Calculated properties

α-quartz SiO2(0001) with 9.7 geminal silanols per nm², after adsorbing 4.2 HCl per nm², 1.44 nm² cell by HSE06//r²SCAN+rVV10 => highest occupied level of the slab (relative to vacuum) -8.96 eV, lowest unoccupied level of the slab (relative to vacuum) -2.38 eV
dimerized Si(100)-(2×1) with one terminal Si-Cl bond per dimer atom, etch step (*Si)2(*SiCl)Si• + HCl(g) → (*Si)2(*SiCl)SiCl + H(g) (the dangling bond taking Cl from HCl), A_cell = 1.18 nm² by r²SCAN+rVV10 (remark: its k-points omit Γ, so the gap may be too wide) => highest occupied level of the slab (before the step, relative to vacuum) -6.04 eV, lowest unoccupied level of the slab (before the step, relative to vacuum) -4.92 eV, highest occupied level of the slab (after the step, with any gaseous product gone, relative to vacuum) -6.21 eV, lowest unoccupied level of the slab (after the step, with any gaseous product gone, relative to vacuum) -4.70 eV
hydroxylated wurtzite ZnO(0001), with 5.6 bridging OH per nm², after adsorbing 0.9 HCl per nm², 1.08 nm² cell by HSE06//r²SCAN+rVV10 (remark: a rebuilt layer, which a real surface needn't reach; the polar slab has an unscreened field) => highest occupied level of the slab (relative to vacuum) -6.40 eV, lowest unoccupied level of the slab (relative to vacuum) -3.45 eV
AlN(10-10) surface with one terminal Al-F bond per top-layer Al and one terminal N-H bond per top-layer N, etch step *AlF + *NH + HCl(g) → *AlF-Cl + *NH-H (HCl splitting its H-Cl bond over AlF and NH), A_cell = 0.93 nm² by r²SCAN+rVV10 => highest occupied level of the slab (before the step, relative to vacuum) -8.55 eV, lowest unoccupied level of the slab (before the step, relative to vacuum) -3.28 eV, change in the cell's outward dipole (at the transition state, from the surface before the step) -0.07 e Å
β-Si3N4(0001) surface bearing 6.0 NH2 and 6.0 NH per nm², with 1.3 HCl per nm² adsorbed, 1.50 nm² slab cell by r²SCAN+rVV10 => highest occupied level of the slab (relative to vacuum) -5.95 eV, lowest unoccupied level of the slab (relative to vacuum) -1.42 eV
Cl-substituted hydroxylated α-Al2O3(0001), initially 15.3 bridging OH per nm², with 0.7 per nm² of them replaced by Cl, 1.37 nm² slab cell by HSE06//r²SCAN+rVV10 => highest occupied level of the slab (relative to vacuum) -6.88 eV, lowest unoccupied level of the slab (relative to vacuum) -0.79 eV
amorphous Si2N2O surface with 1.7 NH2/nm², 3.4 OH/nm² and 3.4 NH/nm², etch step (*N)(*O)2SiF + HF(g) → (*O)2SiF2 + *NH (HF breaking the Si-N back bond, with a neighbouring group of the surface as the proton's relay), at the Si that starts bonded to F at 1.59, O at 1.62, O at 1.62 and N at 1.70 Å, whose 1.70 Å bond breaks, 1.18 nm² cell by r²SCAN+rVV10 (remark: one patch of a glass that a learned potential made; one site of one small amorphous model; the surface is metastable, as it has a lower form) => highest occupied level of the slab (before the step, relative to vacuum) -6.01 eV, lowest unoccupied level of the slab (before the step, relative to vacuum) -1.52 eV
(-111) surface of hydroxylated monoclinic HfO2, 2.3 bridging and 2.3 terminal OH/nm², 1.31 nm² slab cell by HSE06//r²SCAN+rVV10 => highest occupied level of the slab (relative to vacuum) -7.74 eV, lowest unoccupied level of the slab (relative to vacuum) -1.76 eV
slab of InP(001)-2×2 with an adlayer of H atoms, reaction GaCl(g) → GaCl* (adsorption of a growth species), one H on each dimer, 1.39 nm² cell by r²SCAN+rVV10 (remark: its k-points omit Γ, so the gap may be too wide) => highest occupied level of the slab (before adsorption, relative to vacuum) -5.05 eV, lowest unoccupied level of the slab (before adsorption, relative to vacuum) -3.59 eV, highest occupied level of the slab (with the molecule adsorbed, relative to vacuum) -5.09 eV, lowest unoccupied level of the slab (with the molecule adsorbed, relative to vacuum) -3.56 eV
Ge(111), with one Cl on each top Ge atom, etch step (*Ge)3GeCl + HF(g) → (*Ge)3GeF + HCl(g) (HF replacing Cl), 1.25 nm² cell by r²SCAN+rVV10 (remark: its k-points omit Γ, so the gap may be too wide) => highest occupied level of the slab (before the step, relative to vacuum) -6.27 eV, lowest unoccupied level of the slab (before the step, relative to vacuum) -4.91 eV, highest occupied level of the slab (after the step, with any gaseous product gone, relative to vacuum) -6.36 eV
4H-SiC(000-1) slab whose top-layer C atoms are each capped with a single H, etch step (*Si)3CH + HF(g) → (*Si)2CH2 + *SiF (HF breaking the C-Si back bond), A_cell = 0.98 nm² by r²SCAN+rVV10 (remark: on the hexagonally stacked one of this polytype's two terraces) => highest occupied level of the slab (before the step, relative to vacuum) -4.09 eV, lowest unoccupied level of the slab (before the step, relative to vacuum) -1.16 eV
hydroxylated m-ZrO2(-111) slab carrying 4.5 bridging OH per nm², full inhibitor layer of ethanol (bound by EtOH + OH* → C2H5O* + H2O), inhibitor coverage 4.5 nm⁻² (molecules), 1.33 nm² cell by r²SCAN+rVV10 => highest occupied level of the slab (relative to vacuum) -5.67 eV, lowest unoccupied level of the slab (relative to vacuum) -1.65 eV
Cu2O(100) with 5.6 bridging OH per 100 Å² (model for the native oxide on copper), full inhibitor layer of bis(dimethylamino)dimethylsilane (bound by SiMe2(NMe2)2 + H* → SiC4H12N* + C2H7N), inhibitor coverage 1.4 nm⁻² (molecules), 1.43 nm² cell by r²SCAN+rVV10 => highest occupied level of the slab (relative to vacuum) -3.71 eV, lowest unoccupied level of the slab (relative to vacuum) -2.55 eV
initially unpassivated, dimerized diamond (100) in the symmetric (2×1) structure, after adsorbing 23.7 oxygen atoms per nm², 1.01 nm² slab cell by r²SCAN+rVV10 (remark: a rebuilt layer, which a real surface needn't reach; r2SCAN+rVV10's magnetism here may be an artefact; this method missed its lab check on level shifts) => highest occupied level of the slab (relative to vacuum) -9.29 eV, lowest unoccupied level of the slab (relative to vacuum) -6.40 eV
bare surface of noncrystalline InGaZnO4, etch step SF4(g) → F (on 1 Ga) + SF3 (on 1 O) (SF4 breaking its S-F bond), A_cell = 1.16 nm² by r²SCAN+rVV10 (remark: one patch of a glass that a learned potential made) => highest occupied level of the slab (before the step, relative to vacuum) -7.24 eV, lowest unoccupied level of the slab (before the step, relative to vacuum) -5.32 eV, change in the cell's outward dipole (with the products adsorbed, from the surface before the step) 0.05 e Å
wurtzite-type CoO(0001) surface with a bridging OH coverage of 5.7 nm⁻² (model of the native oxide of Co), inhibitor layer of butylphosphonic acid (bound by BuPO3H2 → PC4H10O3* + H*), inhibitor coverage 0.7 nm⁻² (molecules), 1.40 nm² cell by r²SCAN+rVV10 (remark: some protons have moved) => highest occupied level of the slab (relative to vacuum) -3.97 eV, lowest unoccupied level of the slab (relative to vacuum) -3.09 eV
Si0.5Ge0.5(100)-(2×1) bearing one H on each dimer atom, following adsorption of 3.3 HF per square nanometre, 1.23 nm² slab cell by HSE06//r²SCAN+rVV10 (remark: a rebuilt layer, which a real surface needn't reach; one random arrangement of the alloy; r2SCAN+rVV10 missed its lab check on level shifts) => highest occupied level of the slab (relative to vacuum) -5.70 eV, lowest unoccupied level of the slab (relative to vacuum) -3.69 eV
initially clean anatase TiO2(101) after adsorption of 0.9 HF/nm², 1.16 nm² slab cell by HSE06//r²SCAN+rVV10 => highest occupied level of the slab (relative to vacuum) -8.59 eV, lowest unoccupied level of the slab (relative to vacuum) -4.70 eV
GaAs(110) surface carrying 4.4 adsorbed chlorine atoms per nm², with no adsorbates beforehand, 1.35 nm² slab cell by HSE06//r²SCAN+rVV10 (remark: a rebuilt layer, which a real surface needn't reach; r2SCAN+rVV10 missed its lab check on level shifts) => highest occupied level of the slab (relative to vacuum) -6.28 eV, lowest unoccupied level of the slab (relative to vacuum) -4.62 eV
H-covered AlN(0001)-2×2 with N adatoms, neutral Y atom on Al's site, 1.00 nm² cell by r²SCAN+rVV10 (remark: its k-points omit Γ, so the gap may be too wide) => highest occupied level of the slab (with Y in the third atomic layer, relative to vacuum) -6.29 eV, lowest unoccupied level of the slab (with Y in the third atomic layer, relative to vacuum) -1.91 eV, highest occupied level of the slab (with Y in the fifth atomic layer, relative to vacuum) -6.29 eV, lowest unoccupied level of the slab (with Y in the fifth atomic layer, relative to vacuum) -2.00 eV